According to SevenNet-0+D3(BJ) (machine-learned potential), F substituting for O (site 3 of 8) in Mg7ZnO8 [Cm] (1 in 32) has a substitutional energy of -0.31 eV.

According to PBEsol, the (010) surface of ScInZnSe3 [P21/m] (3.9 Å film) has a specific surface energy of 0.39 J/m².

At the LDA level, Sc substituting for Lu in NaLuRuH6 [F-43m] (1 in 4) shows a calculated max. energy gap near E_F of 2.454 eV and a calculated ε(lowest unoccupied) − ε(highest occupied) of 2.454 eV.

According to PBEsol, the (112̄0) surface of C1 Ge1 Si3 [R3̄m] (5.4 Å film) has a N(E) within ~0.2 eV of E_F of 0.301 states/eV per atom.